B3LYP-D4/C-PCM predicts that TS4 for the aqueous cleavage of the Si-N bond in the Si(OH)3-N(CH3)SiH3 cluster model of SiCN by F⁻ (3 further explicit waters, etchant at 1 mol/L, associative path; at this point: Si-N breaks) has a distance between the central Si and the leaving N of 2.353 Å and an imag. freq. (abs. value) of 175 cm^-1.
B3LYP-D4/C-PCM gives the intermediate for breaking the Si-N bond of Si(OH)3-NHSi(CH3)3 by HF with H3O⁺ in water, with Si(OH)3-NHSi(CH3)3 as a cluster model of SiCN (3 further explicit waters, etchant at 1 mol/L, its parts already together, associative path; at this point: adduct) a distance between the central Si and the leaving N of 1.945 Å, a length of the new Si-F bond of 1.713 Å and a ∠(new ligand–central atom–leaving group) of 179 °.
B3LYP-D4/C-PCM predicts that the third transition state in the aqueous cleavage of the Si-N bond of Si(NH2)F2-N(SiH3)2 (a cluster model of silicon nitride) by HO2⁻ (keeping its O-O bond) (3 further explicit waters, etchant at 1 mol/L, associative path; at this point: Si-O forms) (remark: the vibrations don't confirm a saddle) has a distance between the central Si and the leaving N of 1.773 Å, an imag. freq. (abs. value) of 24 cm^-1, a bond-forming Si–O distance of 2.917 Å and an angle of the bond being formed to the leaving-group bond of 85 °.
B3LYP-D4/C-PCM gives the aqueous first transition state for Si-N bond cleavage of SiH(OH)2-NHSiH3, a Si3N4 cluster, by H3PO4 plus H3O⁺ (3 further explicit waters, etchant at 1 mol/L, its parts already together, associative path; at this point: Si-O forms and H transfer) a distance between the central Si and the leaving N of 1.914 Å, an imag. freq. (abs. value) of 505 cm^-1, a bond-forming Si–O distance of 2.175 Å and an angle of the bond being formed to the leaving-group bond of 177 °.
B3LYP-D4/C-PCM gives the first saddle point on the pathway for aqueous-phase Si–N cleavage by NH3 in a Si(NH2)3–NH2 cluster representing silicon nitride (3 further explicit waters, etchant at 1 mol/L, associative path; at this point: Si-N forms) a distance between the central Si and the leaving N of 1.753 Å, an imag. freq. (abs. value) of 130 cm^-1, a bond-forming Si–N distance of 2.516 Å and an angle of the bond being formed to the leaving-group bond of 79 °.
B3LYP-D4/C-PCM predicts that the second transition state in the aqueous cleavage of the Si-N bond of Si(NHSiH3)2(NH2)-NH2 (a cluster model of silicon nitride) by F⁻ with NH4⁺ (3 further explicit waters, etchant at 1 mol/L, its parts already together, associative path; at this point: Si-N breaks) has a distance between the central Si and the leaving N of 2.730 Å and an imag. freq. (abs. value) of 93 cm^-1.
B3LYP-D4/C-PCM gives the fourth transition state in the aqueous cleavage of the Si-N bond of SiF3-NHSi(CH3)3 (a cluster model of SiCN) by acid hydrolysis with H3O⁺ (3 further explicit waters, etchant at 1 mol/L, associative path; at this point: Si-N breaks and H transfer) a distance between the central Si and the leaving N of 2.862 Å and an imag. freq. (abs. value) of 130 cm^-1.
B3LYP-D4/C-PCM predicts that the third intermediate in the aqueous cleavage of the Si-N bond of Si(NHSiH3)F2-NHSiH3 (a cluster model of silicon nitride) by F⁻ with NH4⁺ (3 further explicit waters, etchant at 1 mol/L, its parts already together, associative path; at this point: adduct) has a distance between the central Si and the leaving N of 2.008 Å, a length of the new Si-O bond of 1.893 Å and a ∠(new ligand–central atom–leaving group) of 85 °.
B3LYP-D4/C-PCM gives INT2 for Si–N cleavage by HF in the SiCN cluster model SiF3-N(CH3)SiH3 in aqueous solution (3 further explicit waters, etchant at 1 mol/L, associative path; at this point: adduct) a distance between the central Si and the leaving N of 1.926 Å.
B3LYP-D4/C-PCM predicts that the third transition state in the aqueous cleavage of the Si-N bond of SiF3-N(CH3)2 (a cluster model of SiCN) by HF with H3O⁺ (3 further explicit waters, etchant at 1 mol/L, its parts already together, associative path; at this point: Si-N breaks and H transfer) has a distance between the central Si and the leaving N of 2.702 Å and an imag. freq. (abs. value) of 156 cm^-1.
B3LYP-D4/C-PCM gives the second transition state in the aqueous cleavage of the Si-N bond of Si(SiH3)2(NH2)-NHSiH3 (a cluster model of silicon-rich nitride) by HF (3 further explicit waters, etchant at 1 mol/L, associative path; at this point: 2 H transfers) a distance between the central Si and the leaving N of 1.985 Å and an imag. freq. (abs. value) of 653 cm^-1.
B3LYP-D4/C-PCM predicts that the second intermediate in the aqueous cleavage of the Si-N bond of Si(CH3)2(NH2)-NHSiH3 (a cluster model of SiCN) by HF2⁻ with NH4⁺ (3 further explicit waters, etchant at 1 mol/L, its parts already together, associative path; at this point: adduct) has a distance between the central Si and the leaving N of 1.869 Å, a length of the new Si-F bond of 1.736 Å and a ∠(new ligand–central atom–leaving group) of 88 °.
ωB97X-D3(BJ) predicts that the product complex of the gas-phase ligand exchange Sc(Me-amd)Cp2 + SiH2Cl2 → ScCp2Cl + SiH2ClN(C(CH3)(NCH3))(CH3) (singlet; Me-amd: N,N'-dimethylacetamidinate) has a r_Si–N (bond formed during the reaction) of 1.76 Å and a MBO(Si–N) for the bond formed during the reaction of 1.00.
B3LYP-D4/C-PCM gives the second reaction intermediate for cleavage of the Si–N bond in Si(OH)3-NHSiH3 (silicon nitride cluster model) by HF2⁻ in aqueous solution (1 further explicit water, etchant at 1 mol/L, associative path; at this point: adduct) a distance between the central Si and the leaving N of 2.012 Å, a length of the new Si-F bond of 1.706 Å and a ∠(new ligand–central atom–leaving group) of 176 °.
B3LYP-D4/C-PCM predicts that the intermediate in the aqueous cleavage of the Si-N bond of Si(OH)3-NHSiH3 (a cluster model of silicon nitride) by water (2 further explicit waters, in pure water, associative path; at this point: adduct) has a distance between the central Si and the leaving N of 2.031 Å.
B3LYP-D4/C-PCM gives the fourth intermediate in the aqueous cleavage of the Si-N bond of Si(OSiH3)(NH2)2-NHSiH3 (a cluster model of silicon oxynitride) by H2F3⁻ (3 further explicit waters, etchant at 1 mol/L, associative path; at this point: adduct) a distance between the central Si and the leaving N of 1.929 Å.